Simulation summary

Crystal & Symmetry & Theory & ρ × λ (worst axis) [×10⁻¹⁶ Ω m²] \\
\hline
SrZn3Ga2 & C2/m & r²SCAN & 23.7 \\